With ωB97X-D3(BJ), we obtain for gaseous AlCl2(NH3)⁻ (singlet, in loosely held pieces, anion of: amminedichloroaluminium) a Hirshfeld charge on the Al atom of -0.12 e and a Hirshfeld charge on each Cl atom of -0.40 e.
Calculations on a Zn atom (neighbours O at 1.85, 1.94 and 2.09 Å; H at 1.83 Å; nearest metal Zn at 2.69 Å; 1.83 Å from the defect) at an O vacancy holding two H (charge +2; as one H on metal and a hydroxyl; the missing O was bonded to 1 Ga and 3 Zn; nearest metals Ga at 1.9 Å, Zn at 1.9 Å, Zn at 2.1 Å, Zn at 2.8 Å and Zn at 3.3 Å) in amorphous Ga-Zn-O with Ga:Zn = 1:2 with LAK on r2SCAN geometries (remark: such values missed their lab check; a learned potential made the glass) yield a quadrupole coupling C_Q of ⁶⁷Zn of -35.5 MHz and a field-gradient asymmetry η of 0.40.
With rev-vdW-DF2, we obtain for the dissociation of adsorbed SiHCl3 into adsorbed SiCl3 and H on Co(0001) (remark: this method missed its lab check; the path may rise further; it probably has a faster way to split; only an estimate, as no saddle converged; further bonds break past the saddle) an activation barrier from the adsorbed reactant of 0.36 eV and an energy of the transition state relative to the gas-phase reactant of -0.05 eV.
With r2SCAN+rVV10//PBE0-D3(BJ), we obtain for the gas-phase reaction W((CH3)3CN)2(N(CH3)2)2 → W((CH3)3CN)2(N(CH3)2) + N(CH3)2 (remark: not checked against measurements) a reaction enthalpy at 298 K of 335.6 kJ/mol.
Calculations on the dissociation of adsorbed HCOOH into adsorbed CHOH and O on W(110) with harmonic transition-state theory on optB88-vdW//rev-vdW-DF2 (remark: the same calculation in rev-vdW-DF2 missed its lab check on barriers) yield a log10 of the forward rate constant in s⁻¹ (200 °C) of 9.8, a log10 of the forward rate constant in s⁻¹ (300 °C) of 10.4, a log10 of the forward rate constant in s⁻¹ (400 °C) of 10.9, a log10 of the backward rate constant in s⁻¹ (300 °C, per site at unit coverages) of -1.2 and a log10 of the reaction probability per collision from the gas (300 °C) of 0.0.
With RPBE//r2SCAN+rVV10, we obtain for the reaction Hf* + 4 F* + H(Me2amd)(g) → Hf vacancy + HfF3(Me2amd)(g) + HF(g) (Me2amd = N,N'-dimethylacetamidinate) at a top Hf atom (originally bonded to 6 F) on HfF4(100) surface (simulation cell with a 1.52 nm² cross-section parallel to the surface) (remark: r2SCAN+rVV10 missed its lab check on which materials etch) an overall reaction energy per atom removed of 1.26 eV.
With LAK, we obtain for CrB-type niobium monoboride (relaxed using the r2SCAN functional, c the shortest axis and b the longest) a product ρλ of resistivity and mean free path (constant mean free path, along a) of 19.3 ×10⁻¹⁶ Ω m², a product ρλ of resistivity and mean free path (constant mean free path, along b) of 13.1 ×10⁻¹⁶ Ω m², a product ρλ of resistivity and mean free path (constant mean free path, along c) of 12.6 ×10⁻¹⁶ Ω m² and a product ρλ of resistivity and mean free path (constant mean free path, from the conductivity's mean over directions) of 14.5 ×10⁻¹⁶ Ω m².
With r2SCAN+rVV10, we obtain for an inhibitor layer of butanethiol (bound by BuSH → C4H9S* + H*) on clean TiC(100) (inhibitor coverage 0.8 nm⁻² (molecules), 1.21 nm² cell) a fraction of the surface covered by the molecules' van der Waals spheres of 0.30, a diameter of the widest opening of 6.5 Å and a mean height of the molecules' top atoms above the surface of 5.2 Å.
With r2SCAN with semicore states, we obtain for an In atom (bonded to 6 O at 2.15 to 2.24 Å) in amorphous-phase InGaZnO4 (melt-quench model no. 7, without defects) (remark: such values missed their lab check, which had only other elements; a learned potential made the glass) a quadrupole coupling C_Q of ¹¹⁵In of 87 MHz.
With r2SCAN + T-matrix and Boltzmann transport, we obtain for a K-on-Al substitution (K_{Al}) in wurtzite aluminium nitride (defects of charge -2, no scattering by free electrons or holes, mean over crystal directions) (remark: this method missed its lab check on dopants that give free carriers; the defect's scattering is probably a little low) a lattice thermal conductivity at 300 K (1e17 defects/cm³) of 343 W/(m K), a lattice thermal conductivity at 300 K (1e18 defects/cm³) of 328 W/(m K), a lattice thermal conductivity at 300 K (1e19 defects/cm³) of 258 W/(m K), a lattice thermal conductivity at 300 K (1e20 defects/cm³) of 123 W/(m K) and a lattice thermal conductivity at 300 K (1e21 defects/cm³) of 38.5 W/(m K).
Calculations on a surface Al atom (bonded to 6 Ru and 4 Al, and to I of the adsorbate; 0.1 Å below the adsorbate-free surface's top heavy atom; one of 2 alike) beside intact adsorbed SiI4 on clean RuAl(110) (coverage = 1.00/nm2) with r2SCAN on r2SCAN+rVV10 geometries (remark: at best metastable, as a reacted form is lower) yield a Bader charge of Al (ground state) of 1.85 e and a Bader charge of Al (with the core hole, counting its charge) of 0.41 e.
Calculations on the gas-phase dissociation HfCl3(OMe)⁺ → HfCl3 + OCH3⁺ (rearranged) with ωB97M-V//ωB97X-D3(BJ) (remark: not checked against measurements) yield a dissociation energy at 0 K of 1.90 eV.
Calculations on interstitial B in an amorphous Al2O3 stack with Mo(110) electrodes on both sides and 6.2 extra O per nm² (distance to the outermost electrode plane 1.2 Å, interface 1, sheet density 8.9×10¹³ cm⁻²) with LAK (remark: one site in one model; not checked against measurements) yield a formation energy at the electrode's Fermi level (against α-rhombohedral B) of 0.35 eV.
Calculations on a stack of α-In2Se3 (fourfold side up), α-In2Se3 (fourfold side down) and α-In2Se3 (fourfold side down) (bottom to top) in AcBbA BaAcB AbBcA stacking (sites lettered from the bottom, anions in capitals) with rev-vdW-DF2 (remark: not checked against measurements; rough, as the gap is nearly or fully closed) yield a mean electrostatic potential at layer 2's atoms minus layer 1's (from the bottom) of 166.1 mV and a mean electrostatic potential at layer 3's atoms minus layer 2's (from the bottom) of -764.7 mV.
Calculations on adsorbed CH3NCH on Al-terminated θ-CuAl2(001) with rev-vdW-DF2 (remark: this method missed its lab check) yield a formation energy (against CH4(g), NH3(g) and H2(g)) of 1.55 eV.
With rev-vdW-DF2, we obtain for adsorbed SiHCH3 on Si-terminated tetragonal WSi2(112) (remark: this method missed its lab check) a formation energy (against CH4(g), SiH4(g) and H2(g)) of -0.51 eV.